Computed values

We ran r²SCAN+rVV10 on the reaction Hf-O + HCl → Hf-Cl + H-O of one molecule with one Hf-O bond in amorphous HfO2 (at one 2.1 Å bond picked as typical, with the attacked Hf bonded to 7 O, and the leaving O to 3 Hf at angles of 110° and 118° to the bond) (remark: this method missed its lab check on reaction energies; a learned potential made the glass; other bonds change too; the search is unsure in glasses with a metal; the molecule falls apart with no barrier; the attacked bond doesn't fully break) and found that its ΔE_rxn (vs. free molecule + empty glass, negative = favourable) is 1.49 eV.
We ran RPBE + Boltzmann transport with electron-phonon scattering on L12 scandium trialuminide (remark: the same calculation in r2SCAN missed its lab check on Hall coefficients for a constant mean free path) and found that its low-field ordinary Hall constant at 295 K (positive if hole-like) is -2.23 ×10⁻¹⁰ m³/C and its Hall mobility limited by electron-phonon scattering at T = 295 K is 31 cm²/(V s).
When an ordered monolayer of the phosphonic acid C18H39O3P (R-PO(OH)2 → RPO3* + H2, R = octadecyl) on adsorbate-free TiN(100) (areal density 3.2 nm⁻², 2-molecule supercell) is calculated with rev-vdW-DF2 (remark: not checked against measurements), the per-molecule reaction energy ΔE_r (from the uncoated surface and gaseous reactant, ΔE_r < 0 favorable) is -4.42 eV, the ΔE_rxn per unit area (vs uncoated surface + gas, negative if exothermic) is -14.1 eV/nm² and the WF of the uncoated surface is 3.19 eV.
When gaseous TaI3 (partial pressure 10 Pa in 100 Pa of N2) is calculated with unimolecular rate theory on ωB97M(2)//PBE0-D3(BJ) (remark: the same calculation in ωB97M-V missed its lab check on main-group rates; a ground state's spin is unsure), the log10 of an upper bound on the total one-step unimolecular decomposition rate in s⁻¹ at 100 °C is -30.4, the log10 of an upper bound on the total one-step unimolecular decomposition rate in s⁻¹ at 200 °C is -21.4, the log10 of an upper bound on the total one-step unimolecular decomposition rate in s⁻¹ at 300 °C is -15.6 and the log10 of an upper bound on the total one-step unimolecular decomposition rate in s⁻¹ at 400 °C is -11.6.
We ran r²SCAN+rVV10 on CHF3 adsorbed on β-Si3N4(0001) with 6.0 F and 6.0 NH per nm² (coverage 0.67 per nm², intact) and found that its d_min(C_ads···F_surf), nonbonded is 2.93 Å, its largest change in d(C–H) from the free to the adsorbed molecule is -0.003 Å and its largest change in d(C–F) from the free to the adsorbed molecule is 0.003 Å.
We ran r²SCAN+rVV10 on tetrakis(dimethylamido)hafnium adsorbed on a full inhibitor layer of thiophene (bound by thiophene → C4H4S*; 2.7 per nm²), less one molecule per cell, on clean W(110) (A = 1.48 nm² per cell) (remark: not checked against measurements) and found that its adsorption energy for molecular (undissociated) adsorption, negative if favourable is -1.13 eV.
We ran GGA-PBEsol on calcium- and germanium-codoped wurtzite AlN, with 8.33% and 8.33% of cation sites occupied, respectively (fully relaxed, one Al40Ca4Ge4N48 SQS, uniform switching through the layered hexagonal (P6_3/mmc) structure) (remark: not checked against measurements) and found that its polarisation switching barrier is 212.3 meV per formula unit, its end-point energy difference of the switching path (final minus initial) at fixed dopant arrangement is 3.7 meV per formula unit and its spontaneous polarisation along c, taken as half the switched charge is 130.7 μC cm⁻².
We ran ωB97M-V//ωB97X-D3(BJ) on gaseous TiCpCl (name: chloro(cyclopentadienyl)titanium) (remark: not checked against measurements) and found that its first vertical ionization energy is 6.89 eV, its adiabatic ionization energy is 6.80 eV and its E(neutral) − E(anion) with both at the neutral equilibrium geometry is 0.38 eV.
When an O atom (bonded to 2 In and 2 Zn; 3.72 Å from the defect) at interstitial H (charge +1; as a hydroxyl; nearest metals In at 2.6 Å, Zn at 2.6 Å, In at 2.7 Å, In at 2.8 Å and Ga at 3.2 Å) in non-crystalline In–Ga–Zn oxide with [In]:[Ga]:[Zn] = 4:1:1 is calculated with HSE06 on r²SCAN geometries (remark: such values missed their lab check; a learned potential made the glass), the ¹⁷O quadrupolar coupling constant C_Q is -2.03 MHz.
When the gas-phase reaction [Mg(vinyl)2]2 → 2 Mg(vinyl)2 is calculated with PBE0-D3(BJ) (remark: not checked against measurements), the heat of dissociation at 298 K is 143.4 kJ/mol and the molar reaction entropy Δ_rS_m at 298 K and 1 bar is 197 J/(mol K).
When Ta on C's site in 3C-SiC (F-43m) (charge +1, Ta relaxed off the site, no free-carrier scattering, 1e20 defects/cm³) is calculated with r²SCAN + T-matrix and Boltzmann transport (remark: this method missed its lab check on dopants that give free carriers; the defect's scattering is probably a little low), the ⟨τ_ph-def⁻¹⟩ at 2 THz is 5.2 ns⁻¹, the ⟨τ_ph-def⁻¹⟩ at 3 THz is 130 ns⁻¹, the ⟨τ_ph-def⁻¹⟩ at 4 THz is 660 ns⁻¹, the ⟨τ_ph-def⁻¹⟩ at 6 THz is 100 ns⁻¹, the ⟨τ_ph-def⁻¹⟩ at 8 THz is 220 ns⁻¹ and the ⟨τ_ph-def⁻¹⟩ at 12 THz is 160 ns⁻¹.
When randomly distributed Al vacancies in cubic Al1 Ir1 (Pm-3m) (11.8 defects per 100 lattice sites, i.e. 24% of the Al sublattice, static lattice, directionally averaged) is calculated with r²SCAN + Kubo-Greenwood on PBEsol geometries (remark: not checked against measurements; spin-orbit coupling, which is left out, would probably raise it), the residual (zero-temperature) resistivity is 42.5 uOhm cm and the residual resistivity per unit defect concentration is 3.6 μΩ cm per % of sites.
We ran r²SCAN on an O atom (bonded to 2 In and 2 Ga; 3.77 Å from the defect) at interstitial H (charge -1; as H on metal; nearest metals Zn at 1.6 Å, Ga at 1.9 Å, Zn at 2.3 Å, Ga at 2.8 Å and Ga at 3.0 Å) in amorphous In-Ga-Zn oxide (In:Ga:Zn = 2:3:1) (remark: such values missed their lab check; a learned potential made the glass; usually not the lowest form at this charge) and found that its ¹⁷O quadrupolar coupling constant C_Q is -2.48 MHz and its EFG asymmetry parameter η is 0.45.
We ran scalar-relativistic r²SCAN on the isolated neutral In–In diatomic system (collision: head-on, energy: CM frame, electronic state: lowest found) (remark: not checked against measurements) and found that its minimum internuclear distance at a collision energy of 1 eV is 2.123 Å, its minimum internuclear distance at a collision energy of 3 eV is 1.987 Å, its minimum internuclear distance at a collision energy of 10 eV is 1.758 Å, its minimum internuclear distance at a collision energy of 30 eV is 1.511 Å, its minimum internuclear distance at a collision energy of 100 eV is 1.236 Å and its minimum internuclear distance at a collision energy of 300 eV is 0.980 Å.
We ran r²SCAN on Zn on C's site in C (Fd-3m) (in its lowest form at each charge) and found that its transition level ε(1−/2−) measured from the VBM is 2.60 eV, its linear pressure coefficient of ε(-1/-2) − E_VBM is 2 meV/GPa and its pressure coefficient of the energy separation from the (-1/-2) level up to the CBM is 3 meV/GPa.
When yttrium-doped wurtzite AlN (16.7% of cation sites) ((0001) film, ε_xx = ε_yy = +2%, single SQS cell (Al40Y8N48)) is calculated with r²SCAN (remark: not checked against measurements), the lattice parameter a is 3.293 Å and the c-axis lattice constant is 5.001 Å.